{"formula": "CuAl2Si4O12", "sg": "C2", "xc": "r2SCAN", "remark": "the magnetic order is undecided", "largest atomic moment [μB]": 0.67, "magnetisation [T]": 0.00, "lead of parallel spins over the best other order [meV per magnetic atom]": 0.0}
{"formula": "AuCrO2", "sg": "R-3m", "xc": "r²SCAN+U", "largest atomic moment [μB]": 2.48, "magnetisation [T]": 0.00, "lead of parallel spins over the best other order [meV per magnetic atom]": -4}
{"formula": "yttrium monobromide", "sg": "P2_1/m", "xc": "r²SCAN+D4", "largest atomic moment [μB]": 0.23, "magnetisation [T]": 0.00, "size of the spin polarisation at Fermi level [%]": 0.0, "lead of parallel spins over the best other order [meV per magnetic atom]": -1}
{"formula": "CsCoCl4", "sg": "I41/a", "xc": "r²SCAN+U+rVV10", "largest atomic moment [μB]": 2.86, "magnetisation [T]": 0.00, "lead of parallel spins over the best other order [meV per magnetic atom]": -4}
{"formula": "CeScNi4", "sg": "F-43m", "xc": "r2SCAN", "largest atomic moment [μB]": 0.33, "magnetisation [T]": 0.06, "size of the spin polarisation at Fermi level [%]": 45, "lead of parallel spins over the best other order [meV per magnetic atom]": 4}
{"formula": "MnCr3V3O7(OH)7", "sg": "P1", "xc": "r²SCAN+U+rVV10", "remark": "the magnetic order is undecided", "largest atomic moment [μB]": 3.48, "magnetisation [T]": 0.88, "lead of parallel spins over the best other order [meV per magnetic atom]": -5}
{"formula": "NaReO(PO4)", "sg": "C2/c", "xc": "r2SCAN", "largest atomic moment [μB]": 1.12, "magnetisation [T]": 0.00, "lead of parallel spins over the best other order [meV per magnetic atom]": -290.2}
{"formula": "Sr9FeO10", "sg": "Pmmm", "xc": "r²SCAN+U", "largest atomic moment [μB]": 3.27, "magnetisation [T]": 0.00, "lead of parallel spins over the best other order [meV per magnetic atom]": -91}
{"formula": "α-cesium chromium triiodide", "sg": "P6_3/mmc", "xc": "PBE", "largest atomic moment [μB]": 3.68, "magnetisation [T]": 0.23, "size of the spin polarisation at Fermi level [%]": 100, "lead of parallel spins over the best other order [meV per magnetic atom]": 9, "lab value": "CsCrI3 (β, Pbcn): ordered moment = 3.16 μB (for Cr, 1.2 K, neutron diffraction)"}
{"formula": "Li2UN2", "sg": "P-3m1", "xc": "r2SCAN", "remark": "the magnetic order is undecided", "largest atomic moment [μB]": 1.62, "magnetisation [T]": 0.00, "size of the spin polarisation at Fermi level [%]": 0.0, "lead of parallel spins over the best other order [meV per magnetic atom]": -2}
{"formula": "CrB-type ScGa", "xc": "r2SCAN", "largest atomic moment [μB]": 0.10, "magnetisation [T]": 0.06, "size of the spin polarisation at Fermi level [%]": 24, "lead of parallel spins over the best other order [meV per magnetic atom]": 2}
{"formula": "ScMn6Zn2Ge4", "sg": "P6/mmm", "xc": "r2SCAN", "largest atomic moment [μB]": 2.86, "magnetisation [T]": 0.00, "size of the spin polarisation at Fermi level [%]": 0.0, "lead of parallel spins over the best other order [meV per magnetic atom]": -22.1}
{"formula": "ZrFe3Co2", "sg": "Imm2", "xc": "r2SCAN", "largest atomic moment [μB]": 3.15, "magnetisation [T]": 1.56, "size of the spin polarisation at Fermi level [%]": 40, "lead of parallel spins over the best other order [meV per magnetic atom]": 190}
{"formula": "MnCl2F", "sg": "C2/c", "xc": "r²SCAN+U+rVV10", "largest atomic moment [μB]": 3.46, "magnetisation [T]": 0.00, "lead of parallel spins over the best other order [meV per magnetic atom]": -17}
{"formula": "Li3FeMoO5", "sg": "P21", "xc": "r²SCAN+U", "largest atomic moment [μB]": 3.89, "magnetisation [T]": 0.00, "lead of parallel spins over the best other order [meV per magnetic atom]": -74}
{"formula": "stannite-type copper cobalt tin selenide", "xc": "r2SCAN", "largest atomic moment [μB]": 2.27, "magnetisation [T]": 0.00, "lead of parallel spins over the best other order [meV per magnetic atom]": -34}